With HSE06, we obtain for the Gd1 O24 Y15 (110) surface (C2) (outermost layer YO2, subsurface O, from the bulk band edges) an electron affinity (EA) of 0.30 eV.